compound	space group	functional	magnetic moment [Bohr magnetons per atom]
Y3Pd3InAl2	No. 38	r2SCAN+rVV10	0.00